Calculated properties

RbTlSe2 (space group I4/mcm, No. 140) | DD-r2SCANH with spin-orbit coupling | bandgap difference (lowest direct − fundamental, DD-r2SCANH): 0.14 eV
NaMo2O4 (space group P-1, No. 2) | DD-r2SCANH with spin-orbit coupling | bandgap difference (lowest direct − fundamental, DD-r2SCANH): 0.10 eV
Na3AuO2 (space group P42/mnm, No. 136) | DD-r2SCANH with spin-orbit coupling | bandgap difference (lowest direct − fundamental, DD-r2SCANH): 0.00 eV
CsAg3S2 (space group P-3m1, No. 164) | DD-r2SCANH with spin-orbit coupling | bandgap difference (lowest direct − fundamental, DD-r2SCANH): 0.31 eV
wurtzite-derived Zn2PN3 | DD-r2SCANH with spin-orbit coupling | bandgap difference (lowest direct − fundamental, DD-r2SCANH): 0.80 eV
IrTeBr (space group P3m1, No. 156) | DD-r2SCANH with spin-orbit coupling | bandgap difference (lowest direct − fundamental, DD-r2SCANH): 0.17 eV
Be4OF6 (space group P63mc, No. 186) | DD-r2SCANH | bandgap difference (lowest direct − fundamental, DD-r2SCANH): 0.00 eV
CaTaBO5 (space group C2/c, No. 15) | DD-r2SCANH with spin-orbit coupling | bandgap difference (lowest direct − fundamental, DD-r2SCANH): 0.04 eV
CuAlPN3 (space group C2221) | DD-r2SCANH with spin-orbit coupling | bandgap difference (lowest direct − fundamental, DD-r2SCANH): 0.24 eV
Mg(BF4)2 (space group P21) | DD-r2SCANH | bandgap difference (lowest direct − fundamental, DD-r2SCANH): 0.05 eV
Li2AuF5 (space group I4/mcm, No. 140) | DD-r2SCANH with spin-orbit coupling | bandgap difference (lowest direct − fundamental, DD-r2SCANH): 0.00 eV
zirconium oxide (space group P42/nmc, No. 137) | DD-r2SCANH with spin-orbit coupling | bandgap difference (lowest direct − fundamental, DD-r2SCANH): 0.08 eV
LiScSiO4 (space group Cmcm, No. 63) | DD-r2SCANH | bandgap difference (lowest direct − fundamental, DD-r2SCANH): 0.17 eV
Mg2NbN3 (space group C2/c, No. 15) | DD-r2SCANH with spin-orbit coupling | bandgap difference (lowest direct − fundamental, DD-r2SCANH): 0.49 eV
titania(B) | DD-r2SCANH | bandgap difference (lowest direct − fundamental, DD-r2SCANH): 0.20 eV
melilite-type Na2LiBe2F7 | DD-r2SCANH | bandgap difference (lowest direct − fundamental, DD-r2SCANH): 0.27 eV
RbLi2F3 (space group Cmc21, No. 36) | DD-r2SCANH with spin-orbit coupling | bandgap difference (lowest direct − fundamental, DD-r2SCANH): 0.00 eV
KB2H7 (space group C2, No. 5) | DD-r2SCANH | bandgap difference (lowest direct − fundamental, DD-r2SCANH): 0.00 eV
PMW (space group Fm-3m, No. 225) | DD-r2SCANH with spin-orbit coupling | bandgap difference (lowest direct − fundamental, DD-r2SCANH): 0.07 eV
beta-sodium metaaluminate | DD-r2SCANH | bandgap difference (lowest direct − fundamental, DD-r2SCANH): 0.06 eV
ilmenite-type sodium niobium oxide | DD-r2SCANH with spin-orbit coupling | bandgap difference (lowest direct − fundamental, DD-r2SCANH): 0.01 eV
half-Heusler NaMgP | DD-r2SCANH | bandgap difference (lowest direct − fundamental, DD-r2SCANH): 0.03 eV
PbSnO2 (space group Imma, No. 74) | DD-r2SCANH with spin-orbit coupling | bandgap difference (lowest direct − fundamental, DD-r2SCANH): 1.44 eV
Ba2PbHfO6 (space group Fm-3m, No. 225) | DD-r2SCANH with spin-orbit coupling | bandgap difference (lowest direct − fundamental, DD-r2SCANH): 0.14 eV
KSiBO4 (space group P63, No. 173) | DD-r2SCANH | bandgap difference (lowest direct − fundamental, DD-r2SCANH): 0.08 eV
SnBrCl (space group Pnma, No. 62) | DD-r2SCANH with spin-orbit coupling | bandgap difference (lowest direct − fundamental, DD-r2SCANH): 0.00 eV
Sr5Cu2F12 (space group I4/mmm, No. 139) | DD-r2SCANH with spin-orbit coupling | bandgap difference (lowest direct − fundamental, DD-r2SCANH): 0.00 eV
ScNb7O12 (space group R3, No. 146) | DD-r2SCANH with spin-orbit coupling | bandgap difference (lowest direct − fundamental, DD-r2SCANH): 0.17 eV
KTlF4 (space group I41/a, No. 88) | DD-r2SCANH with spin-orbit coupling | bandgap difference (lowest direct − fundamental, DD-r2SCANH): 0.06 eV
K2TiP2 (space group Ibam, No. 72) | DD-r2SCANH | bandgap difference (lowest direct − fundamental, DD-r2SCANH): 0.00 eV
CsZnAs (space group P63/mmc, No. 194) | DD-r2SCANH with spin-orbit coupling | bandgap difference (lowest direct − fundamental, DD-r2SCANH): 0.08 eV
B3O4F (space group Pna21, No. 33) | DD-r2SCANH | bandgap difference (lowest direct − fundamental, DD-r2SCANH): 0.00 eV